DFT results

scandium niobium silicide Sc<sub>3</sub>Nb<sub>2</sub>Si<sub>3</sub> [P6<sub>3</sub>/mcm]
functional: DFT (PBEsol)
net magnetic moment μ: 0.00 μ_B/atom

zinc scandium nitride Zn<sub>3</sub>ScN<sub>3</sub> [P-3m1]
functional: DFT (r2SCAN)
net magnetic moment μ: 0.00 μ_B/atom

Ag3PO4 [P-43m]
functional: DFT (r2SCAN)
net magnetic moment μ: 0.00 μ_B/atom

Th-Mg-Cu compound ThMgCu [P-62m]
functional: DFT (r2SCAN)
net magnetic moment μ: 0.00 μ_B/atom

calcium aluminum tin nitride CaAlSnN<sub>3</sub> [Pmn2<sub>1</sub>]
functional: hybrid DFT (HSE06)
net magnetic moment μ: 0.00 μ_B/atom

MnCo2Ga3 [P-3m1]
functional: DFT (r2SCAN)
net magnetic moment μ: 0.83 μ_B/atom

thallium zinc cobalt sulfide TlZn<sub>8</sub>Co<sub>15</sub>S<sub>32</sub> [R-3m]
functional: DFT (r2SCAN)
net magnetic moment μ: 0.00 μ_B/atom

magnesium tin telluride Mg<sub>22</sub>SnTe<sub>24</sub> [Amm2]
functional: r²SCAN+rVV10
net magnetic moment μ: 0.00 μ_B/atom

neodymium thulium sulfide NdTm<sub>3</sub>S<sub>6</sub> [P2<sub>1</sub>/m]
functional: DFT (r2SCAN)
remark: 4f moments left out
net magnetic moment μ: 0.00 μ_B/atom

CsHf<sub>2</sub>Te<sub>3</sub>Se [P2<sub>1</sub>/m]
functional: r²SCAN+rVV10
net magnetic moment μ: 0.00 μ_B/atom

cesium manganese nitride CsMnN<sub>2</sub> [Cmce]
functional: DFT (r2SCAN)
net magnetic moment μ: 0.00 μ_B/atom

aluminum niobium nitride AlNb<sub>4</sub>N<sub>5</sub> [P6<sub>3</sub>/mmc]
functional: DFT (r2SCAN)
net magnetic moment μ: 0.00 μ_B/atom

Cs<sub>2</sub>UO<sub>4</sub> (cesium uranate) [Pbam]
functional: r²SCAN+rVV10
net magnetic moment μ: 0.00 μ_B/atom

zirconium rhenium nitride Zr<sub>3</sub>Re<sub>10</sub>N<sub>20</sub> [Pnnm]
functional: DFT (r2SCAN)
net magnetic moment μ: 0.00 μ_B/atom

RhSeCl [R3m]
functional: r²SCAN+rVV10
net magnetic moment μ: 0.00 μ_B/atom

zinc tantalum sulfide ZnTa<sub>4</sub>S<sub>8</sub> [P6<sub>3</sub>/mmc]
functional: DFT (r2SCAN)
net magnetic moment μ: 0.00 μ_B/atom